Calculated properties

[rev-vdW-DF2] hydroxylated (101) face of α-cristobalite SiO₂ with 4.9 OH nm⁻² present as single silanols, band of the C-C stretch of CH bonded to two C and Ru (the lower in wavenumber of 2 such; one mode per cell) at the reacting site after the step O-H* + RuCp2 → O-Ru(C5H5)* + CpH, cell area 1.6 nm² (remark: not checked against measurements; the product may have lower forms): absolute IR intensity A per cell (E-field perpendicular to the surface) = 5.0 km/mol